Simulation summary

With r²SCAN, against HSE06's band edges, we obtain for Co_Al in Al17O21N3 (P1) a donor CTL below the CB minimum of 4.70 eV, an acceptor transition level relative to the valence band maximum of 2.24 eV, a depth of the deepest CTL from the closest band edge of 2.24 eV, a defect emission peak energy of 3.51 eV and a classical energy barrier to non-radiative capture at the defect of 2.71 eV.